When C on N's site next to O on N's site in wurtzite AlN [P63mc] (charge -1, spin 1/2, about Cs symmetry, nucleus: N with 4 Al at 1.86 to 1.91 Å, 1.9 Å from the atom with the most spin, mean of 2 alike) is calculated with DD-PBE0 on HSE06 geometries (remark: this charge is never the stable one), the ¹⁴N isotropic hyperfine coupling constant is 28.1 MHz, the dipolar hyperfine coupling T of ¹⁴N (A∥ = A_iso + 2T) is 1.80 MHz, the ¹⁴N nuclear quadrupole coupling constant is 0.27 MHz and the atomic spin population (Voronoi partitioning) is 0.053 electrons.